When the NiAu2(001) surface (C2/m) (slab thickness = 20.1 Å) is calculated with GGA-PBEsol, the surface energy per unit area is 1.26 J m⁻². When the AgInSn3(001) surface (C2/m) (slab thickness = 11.6 Å) is calculated with GGA-PBEsol, the surface energy per unit area is 0.51 J m⁻². When the K2HgCl4(001) surface (C2/m) (slab thickness = 20.6 Å) is calculated with GGA-PBEsol, the surface energy per unit area is 0.12 J m⁻². We ran r2SCAN meta-GGA on the Co4Ni3(0001) surface (P63/m) (slab thickness = 7.9 Å) and found that its surface energy per unit area is 2.25 J m⁻². When the ordered Ga0.75Al0.25N(11-20) surface (R3m) (slab thickness = 4.7 Å) is calculated with DFT-LDA (remark: doubtful: it includes the strain energy of another functional's geometry), the surface energy per unit area is 2.30 J m⁻². When the (11-20) surface of PbSnTe2 (R3m) (8.8 Å film) is calculated with PET-OMat-S (machine-learned potential), the surface energy per unit area is 0.23 J m⁻². We ran SCAN+rVV10 on the (100) surface of Y2ScAu (Imm2) (7.1 Å film) (remark: doubtful: it includes the strain energy of another functional's geometry) and found that its surface energy per unit area is 1.39 J m⁻². We ran PET-MAD-S 1.6 (machine-learned potential) on the (0001) surface of Pd3Cu (P63/mmc) (4.4 Å film) and found that its surface energy per unit area is 1.57 J m⁻². We ran r2SCAN+SOC on the Mg2LaPd2(100) surface (I4/mmm) (slab thickness = 6.2 Å) (remark: doubtful: it includes the strain energy of another functional's geometry) and found that its surface energy per unit area is 1.04 J m⁻². We ran r2SCAN+SOC on the MgScZnIn(110) surface (F-43m) (slab thickness = 7.2 Å) (remark: doubtful: it includes the strain energy of another functional's geometry) and found that its surface energy per unit area is 0.95 J m⁻². When the LaNiIn(10-10) surface (P-62m) (slab thickness = 12.8 Å) is calculated with PET-OMat-S (machine-learned potential), the surface energy per unit area is 0.92 J m⁻². We ran GGA-PBEsol on the ordered K0.4Li0.6Br(010) surface (C2/m) (slab thickness = 6.3 Å) and found that its surface energy per unit area is 0.24 J m⁻². When the (001) surface of PbTe2 (Pa-3) (7.6 Å film) is calculated with GGA-PBEsol, the surface energy per unit area is 0.15 J m⁻². We ran GGA-PBEsol on the YRhPdZn(110) surface (F-43m) (slab thickness = 9.1 Å) and found that its surface energy per unit area is 1.20 J m⁻². When the Hf2NbC3(10-10) surface (P-3m1) (slab thickness = 8.4 Å) is calculated with r2SCAN+SOC (remark: doubtful: it includes the strain energy of another functional's geometry), the surface energy per unit area is 3.69 J m⁻². When the Ni3InAl2(110) surface (P4/mmm) (slab thickness = 4.1 Å) is calculated with GGA-PBEsol, the surface energy per unit area is 1.60 J m⁻². When the (101) surface of LaCu2P2 (I4/mmm) (11.0 Å film) is calculated with HISS (remark: doubtful: it includes the strain energy of another functional's geometry), the surface energy per unit area is 1.03 J m⁻². We ran PET-MAD-S 1.6 (machine-learned potential) on the Ra2PdO3(001) surface (Immm) (slab thickness = 13.5 Å) and found that its surface energy per unit area is 0.40 J m⁻². When the (101) surface of gamma-ZrH (P42/mmc) (10.8 Å film) is calculated with DFT-LDA, the surface energy per unit area is 1.82 J m⁻². When the (010) surface of HgZn2Te3 (Imm2) (19.7 Å film) is calculated with GGA-PBEsol, the surface energy per unit area is 0.32 J m⁻². We ran WC on the Ge2Te3(11-20) surface (R-3m) (slab thickness = 6.1 Å) (remark: doubtful: it includes the strain energy of another functional's geometry) and found that its surface energy per unit area is 0.44 J m⁻². When the MgNi4P2(10-11) surface (R-3m) (slab thickness = 9.7 Å) is calculated with SevenNet-0 (machine-learned potential), the surface energy per unit area is 1.34 J m⁻². We ran PET-MAD-S 1.6 (machine-learned potential) on the (010) surface of Pt3S2Se2Te2 (C2/m) (7.7 Å film) and found that its surface energy per unit area is 0.95 J m⁻². We ran DFT-LDA on the (101) surface of Co2NiAl3 (P4/mmm) (10.7 Å film) (remark: doubtful: it includes the strain energy of another functional's geometry) and found that its surface energy per unit area is 2.96 J m⁻². When the (100) surface of PbSbO2I (Cmcm) (5.7 Å film) is calculated with HISS (remark: doubtful: it includes the strain energy of another functional's geometry), the surface energy per unit area is 0.34 J m⁻². When the Pd6InBi2(10-10) surface (P-62m) (slab thickness = 13.0 Å) is calculated with HSE06 hybrid DFT (remark: doubtful: it includes the strain energy of another functional's geometry), the surface energy per unit area is 0.97 J m⁻². When the TiPd4(110) surface (I4/m) (slab thickness = 13.1 Å) is calculated with r2SCAN+SOC, the surface energy per unit area is 1.80 J m⁻². We ran PET-OMAD-S (machine-learned potential) on the (100) surface of Ta2Si (I4/mcm) (15.3 Å film) and found that its surface energy per unit area is 3.24 J m⁻². We ran GGA-PBEsol on the Sr2SnS3(001) surface (C2/c) (slab thickness = 7.9 Å) and found that its surface energy per unit area is 0.47 J m⁻². We ran BEEF-vdW on the TaRuSi(010) surface (Pnma) (slab thickness = 3.8 Å) (remark: doubtful: it includes the strain energy of another functional's geometry) and found that its surface energy per unit area is 2.63 J m⁻². We ran r2SCAN+rVV10 on the NiCu5(11-20) surface (P-3m1) (slab thickness = 6.3 Å) (remark: doubtful: it includes the strain energy of another functional's geometry) and found that its surface energy per unit area is 2.26 J m⁻². When the PdNi5(11-20) surface (P-6m2) (slab thickness = 3.8 Å) is calculated with EAM (force field), the surface energy per unit area is 1.91 J m⁻².